We ran r²SCAN on the B_Si defect in beta-Si₃N₄ (charge 0, Cs symmetry, local vibrational mode: the 2nd highest of 2, in a phonon gap) and found that its mode kinetic energy fraction on the defect B is 0.27, its KE(N)/KE(mode) for N at 1.59 Å from defect B (higher ratio of 2 such atoms) is 0.23, its fraction of the mode's kinetic energy on an N atom 1.59 Å from the defect's B (smaller fraction of 2 such atoms) is 0.20 and its tilt of the defect B atom's oscillation direction away from the c-axis is 1 degrees.
We ran PBE0-D3(BJ) on the gas-phase reaction TiCl3(OAc) → TiCl3 + OAc (remark: not checked against measurements) and found that its enthalpy of bond dissociation at 298 K is 371.5 kJ/mol and its ΔrS(298 K, 1 bar) is 181 J/(mol K).
When the Si_W defect in WC [P-6m2] is calculated with RPBE on r²SCAN geometries (remark: not checked against measurements), the solution energy of Si relative to bulk Si and bulk W is 4.19 eV.
When MoF6 adsorbed on a full inhibitor layer of butanal (bound by butanal → C4H7O* + ½ H2; 5.6 per nm²) on bare TiN(100) (1.78 nm² cell) is calculated with r²SCAN+rVV10 (remark: it binds more strongly between the inhibitors; the adsorbed precursor is ionized, so this holds only at about one per cell), the shortest distance from the molecule's F to an inhibitor's H is 2.38 angstrom, the elevation of the precursor's Mo above the highest non-hydrogen atom of the undisturbed layer is 0.4 angstrom and the Bader net charge of the adsorbate is -0.73 e.
We ran r²SCAN+rVV10 on 1,3-dimethylimidazol-2-ylidene adsorbed on bare RuO2(110) (adsorbed without dissociation, 0.85/nm²) (remark: the slab's magnetism is unchecked; the slab's magnetism is probably much exaggerated) and found that its shortest C(adsorbate)-Ru(surface) bond length is 2.09 angstrom, its maximum change in C–N bond length upon adsorption is 0.012 angstrom and its maximum change in C–H bond length upon adsorption is 0.012 angstrom.
We ran r²SCAN+rVV10 on the reaction [C4H9O3P]H* + MoOCl4 → [C4H9O3P]MoOCl3* + HCl at a full inhibitor layer of butylphosphonic acid (bound by BuPO3H2 → PC4H10O3* + ½ H2; 5.9 per nm²) on clean Mo(110) (surface cell area 1.54 nm²) (remark: not checked against measurements; from a constrained structure, not a true saddle; its electronic state is in doubt; the adsorbed precursor is ionized, so this holds only at about one per cell) and found that its E_TS − E_IS, with the adsorbed state as initial state (IS) is 5.17 eV.
We ran GGA-PBEsol on the Fe_Al defect in AlAs (charge q = 0, 2S = 5) and found that its separation between the iron atom and each of its 4 nearest arsenic atoms is 2.40 angstrom and its force constant k of the Fe–As stretch (4 nearest As atoms) is 5.5 eV/Å².
When the H-transfer step from adsorbed CH₂CHCH to the Ir(111) surface, CH₂CHCH* → CH₂CHC* + H* is calculated with optB88-vdW//rev-vdW-DF2 (remark: not checked against measurements), the energy change of the surface reaction, each species adsorbed on its own is -0.16 eV.